Calculations on hexamethyldisilazane adsorbed on bare TiN(100) (1.16 nm² cell, gas at 10 Pa) with transition-state theory on rev-vdW-DF2//r2SCAN+rVV10 (remark: not checked against measurements) yield a log10(equilibrium coverage) of the molecularly adsorbed species at 250 °C, as a fraction of sites and with reactions neglected of -7.8.